Formula & Symmetry & System & Functional & Result \\
\hline
rhombohedral ordered Sn$_{0.125}$Si$_{0.875}$ & R3, rhombohedral & neutral Si monovacancy (V$_{\mathrm{Si}}$) (next to 3 Si), 32-atom host supercell & GFN1-xTB (tight binding) & computed energy of the lowest unoccupied state relative to the highest occupied state 0.000 eV \\
orthorhombic ZrHf$_{2}$C$_{3}$ & Immm, orthorhombic & (0 1 0) surface plane, 9.3 Å thick & PBEsol & density of states within about 0.2 eV of the Fermi energy 0.157 states/eV per atom \\